First-principles data

When ordered Sn0.5Ge0.25Si0.25 (Pmm2) ((001) plane strained biaxially by +2%, remaining dimensions unchanged) is calculated with DFT-LDA, the softest optical mode frequency at q = 0 (negative if unstable) is 57.86 cm^-1. When Al2SeS (P-6m2) is calculated with PBE+D3, the softest optical mode frequency at q = 0 (negative if unstable) is 24.00 cm^-1. When HfZrO4 (P-4m2) (+1.6% biaxial strain in the (001) plane) is calculated with DFT (PBEsol), the softest optical mode frequency at q = 0 (negative if unstable) is 49.14 cm^-1 and the ε∞ (isotropic average) is 5.388. We ran DFT-LDA on 2H-WSe2 (P63/mmc) (+3% biaxial strain in the (0001) plane) and found that its softest optical mode frequency at q = 0 (negative if unstable) is 23.77 cm^-1.